DFT results

an isolated pair of neutral C and Pd atoms, lowest electronic state found, head-on collision, by centre-of-mass energy; scalar-relativistic CCSD(T) (remark: not checked against measurements); minimum internuclear distance at a collision energy of 1000 eV 0.4085 Å; minimum internuclear distance at a collision energy of 3000 eV 0.2636 Å
free pair of neutral copper and rhodium atoms, lowest-energy state found, zero impact parameter, as a function of c.m. collision energy; scalar-relativistic LDA (remark: not checked against measurements); minimum internuclear distance at a collision energy of 1000 eV 0.607 Å; minimum internuclear distance at a collision energy of 3000 eV 0.4362 Å
free pair of neutral boron and iridium atoms, lowest-energy state found, zero impact parameter, as a function of c.m. collision energy; scalar-relativistic MP2 (remark: not checked against measurements; lacks spin-orbit coupling, which matters here); minimum internuclear distance at a collision energy of 1 eV 1.295 Å; minimum internuclear distance at a collision energy of 3 eV 1.258 Å; minimum internuclear distance at a collision energy of 10 eV 1.166 Å; minimum internuclear distance at a collision energy of 30 eV 1.022 Å; minimum internuclear distance at a collision energy of 100 eV 0.820 Å; minimum internuclear distance at a collision energy of 300 eV 0.618 Å
an isolated pair of neutral Sc and Ir atoms, lowest electronic state found, head-on collision, by centre-of-mass energy; scalar-relativistic PBE0 (remark: not checked against measurements); minimum internuclear distance at a collision energy of 300 eV 0.845 Å; minimum internuclear distance at a collision energy of 1000 eV 0.628 Å; minimum internuclear distance at a collision energy of 3000 eV 0.4471 Å
free pair of neutral potassium and thallium atoms, lowest-energy state found, zero impact parameter, as a function of c.m. collision energy; scalar-relativistic ωB97M-V (remark: not checked against measurements; lacks spin-orbit coupling, which matters here); minimum internuclear distance at a collision energy of 1 eV 2.441 Å; minimum internuclear distance at a collision energy of 3 eV 2.154 Å; minimum internuclear distance at a collision energy of 10 eV 1.803 Å; minimum internuclear distance at a collision energy of 30 eV 1.480 Å; minimum internuclear distance at a collision energy of 100 eV 1.148 Å
free pair of neutral zirconium and iodine atoms, lowest-energy state found, zero impact parameter, as a function of c.m. collision energy; scalar-relativistic ωB97M-V (remark: not checked against measurements); minimum internuclear distance at a collision energy of 1000 eV 0.706 Å; minimum internuclear distance at a collision energy of 3000 eV 0.502 Å
free pair of neutral vanadium and tungsten atoms, lowest-energy state found, zero impact parameter, as a function of c.m. collision energy; scalar-relativistic ωB97M-V (remark: not checked against measurements); minimum internuclear distance at a collision energy of 300 eV 0.835 Å; minimum internuclear distance at a collision energy of 1000 eV 0.625 Å; minimum internuclear distance at a collision energy of 3000 eV 0.4497 Å
free pair of neutral sodium and barium atoms, lowest-energy state found, zero impact parameter, as a function of c.m. collision energy; scalar-relativistic Hartree-Fock (remark: not checked against measurements); minimum internuclear distance at a collision energy of 1000 eV 0.528 Å; minimum internuclear distance at a collision energy of 3000 eV 0.3524 Å